Simulation summary

Calculations on the reaction SiHCl3(g) + H* → SiHCl2* + HCl(g) (exchange with a surface group; the two bonds swap partners) at a surface Si atom that is rebonded to a step on H-covered Si(001)-2×1 with rebonded SB steps (4.73 nm² cell) with ωB97M-V//r²SCAN+rVV10 (remark: not checked against measurements) yield an adsorption energy before reaction (negative if bound) of -0.45 eV, a reaction energy ΔE, separated reactants → separated products of 0.49 eV, a reaction energy to the adsorbed product state, referenced to the separated reactants, before desorption of 0.24 eV and an E_des (product) of 0.25 eV. With ωB97M-V//r²SCAN+rVV10, we obtain for the reaction O-H* + Si(nPr)Cl3 → O-SiCl3* + C3H8 (first ligand exchange) on a-SiO₂ with 4.1 OH/nm² (1.45 nm² simulation cell) (remark: not checked against measurements; one patch of a glass that a learned potential made) an adsorption energy before reaction (negative if bound) of -0.87 eV, a reaction energy ΔE, separated reactants → separated products of -1.43 eV, a reaction energy to the adsorbed product state, referenced to the separated reactants, before desorption of -1.76 eV and an E_des (product) of 0.33 eV. With r²SCAN+rVV10, we obtain for the reaction H(g) + H* → H2(g) (abstraction by a radical) at a surface P atom on H-covered In0.5Ga0.5P(001)-2×2 (one H on each dimer, 1.28 nm² cell) (remark: not checked against measurements; an electron probably moves on adsorption; one random arrangement of the alloy; the surface has already gained unpaired spins) an adsorption energy before reaction (negative if bound) of -0.82 eV. With RPBE//r²SCAN+rVV10, we obtain for the reaction SiH2Cl2(g) → SiHCl2* + H* (dissociative adsorption) at the two atoms of one dimer (bare Ge and bare Ge) on clean Ge-terminated Si(001)-(2×1) (three Ge layers) (2.36 nm² simulation cell) (remark: not checked against measurements) an adsorption energy before reaction (negative if bound) of 0.16 eV and a reaction energy from separated reactants to product of -0.76 eV.